Calculated properties

MgSc2HfO6 (R3) by hybrid DFT (HSE06) -> ΔH$_{f}$ -3.48 eV per atom
Sn$_{2}$AgNi$_{2}$Pd (Cmmm, orthorhombic), ε$_{biax}$ = +0.8% in the (100) plane by hybrid DFT (HSE06) -> theoretical band gap 0.00 eV